Calculated properties

ReFeGe (rhenium iron germanide) [P6_3/mmc]; r²SCAN+SOC; net magnetization 1.0 μ_B/atom
Sc3FeO6 (scandium iron oxide) [R-3]; HSE03 (remark: not the ground state); net magnetization 0.5 μ_B/atom
Mn3Co4Ge (manganese cobalt germanide) [Fmmm]; BEEF-vdW; net magnetization 1.6 μ_B/atom
Fe2Ni7 [P-31m]; OFR2; net magnetization 1.1 μ_B/atom
intermetallic V5Ru4Pt [P4/mmm], keeping the V5Ru4Co lattice; LAK; net magnetization 0.6 μ_B/atom
D03 triiron silicide, ↑↓↑↓ spin stacking of (110) planes; MS1; net magnetization 0.0 μ_B/atom [experiment: Fe3Si (D0_3 (AlFe3 type), Fm-3m): saturation moment per atom = 1.21 μB (6.5 K)]
high-temperature V3O5 [C2/c]; GAM; net magnetization 0.6 μ_B/atom
intermetallic Ir3Fe [Cmcm]; hybrid DFT (HSE06); net magnetization 0.0 μ_B/atom
intermetallic WCo4Al5 [P4/mmm]; AM05; net magnetization 0.0 μ_B/atom
intermetallic Dy2CuGa [P4/mmm], ε = -2.25% along [001], all other strain components zero; PBEsol+SOC (remark: not the ground state); net magnetization 2.3 μ_B/atom
molybdenum disulfide [Pa-3], pressurized to 2 GPa; r²SCAN+rVV10; net magnetization 0.7 μ_B/atom
Eu2MgH6 [P-3m1]; hybrid DFT (HSE06); net magnetization 1.6 μ_B/atom
ScCrO4 [I41/amd], spins alternating (001) planes; hybrid DFT (HSE06); net magnetization 0.0 μ_B/atom
MnFe5Cd4 [P4/mmm], on the lattice of MnFe5Ga4; HSE12; net magnetization 1.6 μ_B/atom
intermetallic Mn3Co4Sn2 [P-3m1]; DFT (r2SCAN); net magnetization 1.6 μ_B/atom
intermetallic MnFe2Pt2Ni5 [P4/mmm]; DFT (PBEsol); net magnetization 1.2 μ_B/atom
intermetallic Y3Co7Ru2 [R-3m]; r²SCAN+rVV10; net magnetization 1.1 μ_B/atom
NdIrAs (neodymium iridium arsenide) [I4_1md], keeping the NdIrP lattice; DFT (r2SCAN); net magnetization 1.1 μ_B/atom
intermetallic Ni2CoSn [F-43m]; DFT (PBEsol); net magnetization 0.2 μ_B/atom
GdSn [Pm-3m], on the lattice of LaSn; DFT (r2SCAN); net magnetization 3.8 μ_B/atom
intermetallic TaMnNiRh [I-4m2], under uniaxial strain of +0.75% in the [001] direction; DFT (r2SCAN); net magnetization 0.0 μ_B/atom
BaSrCrNbO6 [F-43m], spin-polarized, FM; DFT (LDA); net magnetization 0.3 μ_B/atom
SrFe2Se4 (strontium iron selenide) [I4/m], ε_biax = +0.8% in the (001) plane; DFT (PBEsol); net magnetization 0.2 μ_B/atom
PrSeCl [P4/nmm], keeping the PrTeCl lattice; TASK; net magnetization 0.7 μ_B/atom